Calculated properties

Calculations on a Zn atom (bonded to 4 O; 2.63 Å from the defect) at interstitial H (charge -1; as a hydroxyl; nearest metals In at 2.6 Å, Zn at 2.6 Å, Ga at 2.7 Å, In at 2.7 Å and In at 2.7 Å) in am-InGaZnO4 with r2SCAN meta-GGA (remark: such values missed their lab check; a learned potential made the glass; metals trap two of the electrons, and in HSE06 such forms are almost never as stable as charge +1) yield a quadrupole coupling C_Q of ⁶⁷Zn of -10.4 MHz and a field-gradient asymmetry η of 0.40.